Task: estimate the r2SCAN result for O$_4$PtSn in Cmmm (+0.75% biaxial strain in the (100) plane).
Answer: strain energy 2.381 meV/atom and direction-averaged in-plane stress σ$_{ip}$ (positive for tension) 4.327 GPa

Task: estimate the PET-OMat-S (machine-learned potential) result for hexagonal Laves phase Co$_3$GeMn$_2$ (-0.5% biaxial strain in the (11-20) plane).
Answer: strain energy 0.364 meV/atom and direction-averaged in-plane stress σ$_{ip}$ (positive for tension) -0.944 GPa

Q: What does r2SCAN give for CoNiSi2 in P21 (+1.2% biaxial strain in the (010) plane)?
A: The strain energy is 3.339 meV/atom and the direction-averaged in-plane stress σ$_{ip}$ (positive for tension) is 4.340 GPa.

Task: estimate the MACE-MPA-0+D3(BJ) (machine-learned potential) result for I$_4$KSb in C2/m (+0.75% biaxial strain in the (100) plane).
Answer: strain energy 0.319 meV/atom and direction-averaged in-plane stress σ$_{ip}$ (positive for tension) 0.151 GPa

Task: estimate the SevenNet-0 (machine-learned potential) result for Ag$_4$Ba$_2$PSn$_3$ in P$\bar{4}$m2 (+4.5% shear strain between [110] and [001]).
Answer: strain energy -0.403 meV/atom and shearing stress 0.128 GPa

Task: estimate the PBEsol result for Ag$_5$LaSe$_4$ in C2/m (-0.8% biaxial strain in the (100) plane).
Answer: strain energy 0.499 meV/atom and direction-averaged in-plane stress σ$_{ip}$ (positive for tension) -0.408 GPa

Q: What does PBEsol give for In4BAs3Sb2 in Cm (+1% biaxial strain in the (001) plane)?
A: The strain energy is 1.548 meV/atom and the direction-averaged in-plane stress σ$_{ip}$ (positive for tension) is 0.952 GPa.

Task: estimate the MACE-MPA-0 (machine-learned potential) result for Ba$_3$Cu$_2$O$_5$S$_2$Sc$_2$ in I4/mmm (+1% biaxial strain in the (110) plane).
Answer: strain energy 1.612 meV/atom and direction-averaged in-plane stress σ$_{ip}$ (positive for tension) 1.507 GPa

Q: What does PBEsol give for Cu$_2$MoPt$_3$ in P4/mmm (-1% biaxial strain in the (001) plane)?
A: The strain energy is 2.899 meV/atom and the direction-averaged in-plane stress σ$_{ip}$ (positive for tension) is -3.292 GPa.

Task: estimate the GFN1-xTB (tight binding) result for Al$_3$As$_2$GaP$_2$ in Pm (-3% uniaxial strain along [010]).
Answer: strain energy 6.065 meV/atom and longitudinal stress in uniaxial tension (+) or compression (−) -3.056 GPa

Task: estimate the MS1 result for chalcopyrite As$_2$CdGe in I$\bar{4}$2d (+1.5% biaxial strain in the (110) plane).
Answer: strain energy 3.893 meV/atom and direction-averaged in-plane stress σ$_{ip}$ (positive for tension) 1.655 GPa

Q: What does r2SCAN give for AuCuPd$_6$ in P4/mmm (+1.2% uniaxial strain along [001])?
A: The strain energy is 0.615 meV/atom and the longitudinal stress in uniaxial tension (+) or compression (−) is 1.115 GPa.